{"compound": "AgAuBi8", "space_group": "C222", "system": "with the lattice vectors of AgAuSn8", "method": "DFT (PBEsol)", "computed band gap [eV]": 0.0}
{"compound": "MgMnRu2", "space_group": "R-3m", "system": "biaxially strained by -1.5% in the (0001) plane", "method": "BEEF-vdW", "computed band gap [eV]": 0.0}
{"compound": "LaCu3P2", "space_group": "P-3m1", "method": "r2SCAN meta-GGA", "computed band gap [eV]": 0.0}
{"compound": "PbPd2Sc2", "space_group": "P4/mbm", "system": "biaxially strained by -3% in the (110) plane", "method": "HSE06 hybrid DFT", "computed band gap [eV]": 0.0}